According to HISS, a (001)-oriented surface of Nb<sub>6</sub>Mo<sub>5</sub>Ru (Immm, orthorhombic) (film thickness 20.3 Å) has a work function Φ of 4.66 eV.
According to HISS, a (110)-oriented surface of Zr<sub>5</sub>TaZn<sub>4</sub> (P4/mmm, tetragonal) (film thickness 7.1 Å) has a work function Φ of 4.20 eV.